According to DFT (r2SCAN), trigonal InGa5Bi6 (P3m1) (biaxially strained by -1% in the (0001) plane) has a strain perpendicular to the (0001) plane of 0.599 %.
At the TPSSh level, hexagonal LiSr2CuSb2 (P-6m2) shows a calculated band gap of 0.82 eV.